At the DD-r²SCANH level, CdHgZn2S4 [R3m] (-3% uniaxial strain along [11-20]) shows a theoretical minimum direct energy gap of 1.905 eV.
At the rMS-RPBEl level, Ti2Ga [P6_3/mmc, No. 194] shows a N(E) within ~0.2 eV of E_F of 1.128 states/eV per atom.
At the DFT-LDA level, CsIS2O [Cm, No. 8] (remark: doubtful: it includes the strain energy of another functional's geometry) shows a ΔE_mix vs. R3m CsIO3 and R3m CsIS3 of 68.22 meV/atom.
According to PBEsol+SOC, HfAg5 [P4/mmm, No. 123] (+1% equibiaxial strain in (001)) has a N(E) within ~0.2 eV of E_F of 0.557 states/eV per atom.
According to r²SCAN+SOC, Al5N2As3 [R3m] has a volume per atom of 17.4 Å^3/atom.
According to hybrid DFT (HSE06), Al2InGa2As5 [Cm] has a volume per atom of 23.9 Å^3/atom.
According to PET-OMAD-S (machine-learned potential), Hg2Zn2S3Te [P3m1, No. 156] has an enthalpy of formation of -0.37 eV atom⁻¹.
According to BLYP, InGa3Al2N6 [P3m1, No. 156] has a theoretical band gap of 0.98 eV.
At the rSCAN level, LaLuCu2O2S2 [P4mm, No. 99] shows a theoretical minimum direct energy gap of 1.625 eV.
When unstrained CsF (Fm-3m) is measured, the density is 4.64 g/cm³ (single crystal). According to DFT (r2SCAN), rock-salt CsF [Fm-3m] (+0.75% biaxial strain in the (001) plane) has a density of 4.587 g cm⁻³, an average nearest-neighbor distance of 2.996 Å, a minimum distance from F to its nearest neighbors of 2.996 Å, a first-shell F bond distance (max.) of 3.030 Å and a strain perpendicular to the (001) plane of -0.369 %.
According to r²SCAN+D3(BJ), WMoS3Se [P3m1] (+3.6% uniaxial strain along [0001]) has a lattice parameter along the a axis of 3.198 Å, a c of 12.97 Å, a density of 6.576 g cm⁻³, an average nearest-neighbor distance of 2.427 Å, a minimum distance from Se to its nearest neighbors of 2.521 Å and a first-shell Se bond distance (max.) of 2.521 Å.
According to rMS-RPBEl, KSr2AsO [P4/mmm, No. 123] has a volume per atom of 26.4 Å^3/atom.
At the DFT (r2SCAN) level, MoPt2 [I4/mmm, No. 139] (remark: without LO-TO splitting) shows a maximum zone-center phonon frequency (no LO-TO splitting) of 170 cm-1.
According to MS-B86bl, Lu4CS2 [Cmmm, No. 65] has a N(E) within ~0.2 eV of E_F of 0.378 states/eV per atom.
At the LDA+U+SOC level, YHCl2 [P6_3/mmc, No. 194] shows a theoretical minimum direct energy gap of 3.770 eV.
At the DFT (r2SCAN) level, CaZnPb [P63mc] (at 0.5 GPa) shows a N(E) within ~0.2 eV of E_F of 0.094 states/eV per atom.